DFT results

## rhombohedral Nb2Cd3SbP3 (R3m)
r2SCAN meta-GGA results
remark: doubtful: the cell and its end members may not have kept one structure
ΔH_mix relative to Nb2Cd3P4 (P-43m) and Nb2Cd3Sb4 (P-43m): -15.12 meV/atom